First-principles data

crystal & space group & system & method & remark & result \\
\hline
tetragonal Cs4RhO4 & No. 87 & - & PBEsol & not the ground state & shear modulus (Hill average) 7.60 GPa; Young's modulus (Hill average) 20.58 GPa; elastic constant C11 37.41 GPa; elastic constant C12 14.55 GPa; elastic constant C13 16.12 GPa; elastic constant C33 44.26 GPa \\
trigonal Ba3Ru2BiO9 & No. 164 & - & mBEEF & - & density of states within about 0.4 eV of the Fermi level 0.577 states/eV per atom \\
1T-TaS2 & No. 164 & Pb_Ta defect, substituted fraction x = 1/18 & HSE06+D3(BJ) & - & substitution energy 4.09 eV \\
orthorhombic Pd5CuSn2 & No. 55 & - & LDA & - & density of states within about 0.4 eV of the Fermi level 0.374 states/eV per atom \\
rhombohedral VCoSi & No. 166 & - & PBEsol & without LO-TO splitting & top optical phonon 379 cm⁻¹ \\
TiNbPdZn & P4mm & - & PET-OMAD-S (machine-learned potential) & - & shear modulus (Hill average) 45.14 GPa; Young's modulus (Hill average) 123.2 GPa; elastic constant C11 217.8 GPa; elastic constant C12 98.30 GPa; elastic constant C13 132.1 GPa; elastic constant C33 201.6 GPa \\
InGa3Se4 & - & Ge substituting for Ga (site 3 of 3) in a sheet, 1 in 12 & PBEsol & - & work function 4.29 eV \\
Ti3Si5C8 & R3m & - & r2SCAN & - & calculated widest gap near the Fermi level 1.113 eV; calculated gap between filled and empty levels 1.113 eV \\
L12 NbRu3 & Pm-3m & Co substituting for Nb, 1 in 8 & r2SCAN & - & density of states within about 0.4 eV of the Fermi level 1.033 states/eV per atom; spin polarisation near the Fermi level -1.21 %; largest spin moment on one atom 1.764 μB \\
ZrPd2Ag & P4/mmm & neutral Ag vacancy, 32-atom cell, from the pure elements & r2SCAN & - & defect formation energy 0.97 eV \\
tetragonal ScGeO & No. 129 & (100) surface, 9.2 Å thick film & PBEsol & - & density of states within about 0.2 eV of the Fermi level 0.176 states/eV per atom \\
hexagonal AcAt3 & No. 176 & - & PBEsol & - & lowest optical phonon at the zone centre (negative if imaginary) 40.05 cm⁻¹ \\